Calculated properties

Calculations on Na2Tl (P-3m1) with PET-OMAD, harmonic (on a structure that the potential relaxed and DFT didn't) yield a lowest optical phonon at Γ (negative if imaginary) by a learned potential of 54 cm⁻¹, a highest phonon at Γ without the LO shift by a learned potential of 157 cm⁻¹, a lowest phonon among the waves that double the cell (negative if imaginary) by a learned potential of 18 cm⁻¹, a most imaginary phonon (negative, or 0 if there is none) by a learned potential of 0 cm⁻¹, a top of the phonon spectrum by a learned potential of 178 cm⁻¹ and a mean phonon frequency by a learned potential of 93 cm⁻¹.
With linear response in PBEsol, we obtain for La2Cu (C2/m) an electron-phonon coupling λ of 1.10.
With GGA-PBEsol, we obtain for CeOsPN (P4/nmm) a phonon-limited resistivity at 300 K along the best direction of 19.53 μΩ cm, a ratio of the highest to the lowest resistivity by direction of 85.32, a phonon-limited resistivity at 77 K by Ziman's formula of 4.71 μΩ cm, a rise of the phonon-limited resistivity with temperature at 300 K of 0.374 % per K, a Drude lifetime of the electrons at 300 K of 23.1 fs and a plasma energy in PBEsol of 2.70 eV.
With HSE06, we obtain for CaZnPF (P4/nmm) a formation energy of -1.99 eV per atom.
Calculations on Te2Se (P3m1) with r2SCAN with independent particles and optB86b-vdW's gap yield an electronic permittivity by independent particles of 92.01 and a spread of the onset of absorption between polarisations of 0.01 eV.
Calculations on MgIn2Se4 (R-3m) with r2SCAN+rVV10 (remark: without LO-TO splitting) yield a highest zone-center phonon frequency of 273 cm⁻¹.
Calculations on TiNiSiH (P-6m2) with GGA-PBEsol yield a density of 5.40 g/cm³ and a states at Fermi level of 0.42 per eV per atom.
Calculations on Hg2Mo3Te3 (Cmcm) with r2SCAN+rVV10 yield a formation energy of -0.17 eV per atom.
Calculations on SrCu2O3 (Cmmm) with rev-vdW-DF2 yield a largest atomic moment of 0.26 μB, a magnetisation of 0.00 T and a lead of parallel spins over the best other order of -8 meV per magnetic atom.
With r2SCAN+rVV10, we obtain for MgIn2SnAs4 (I-42m) (remark: without LO-TO splitting) a highest zone-center phonon frequency of 296 cm⁻¹.
Calculations on Zn5Sb2Br4 (C2) (start: r²SCAN) with GW (G0W0@r2SCAN) yield a computed band gap of 2.32 eV.
With r2SCAN+rVV10, we obtain for Rb2SBr6 (Fm-3m) a density of 4.12 g/cm³, an energy above competing phases of 3 meV/atom and a cohesive energy of 2.46 eV/atom.
Calculations on Ag2GeO3 (P212121) with r²SCAN yield a formation energy of -0.98 eV per atom.
With an optimally tuned hybrid (PBE-based), we obtain for BiBO3 (R-3c) a tuned share of exact exchange at short range of 26.3 % and a spread of the Wannier function that it's tuned on of 0.97 Å².
Calculations on Li2MgSb (Fm-3m) with r²SCAN yield a density of 3.44 g/cm³, an energy above competing phases of 215 meV/atom, a cohesive energy of 2.27 eV/atom and a states at Fermi level of 0.27 per eV per atom.
With HSE06, on the structure from r2SCAN, we obtain for NiSi3P4 (P-43m) an electronic permittivity in HSE06 of 13.98.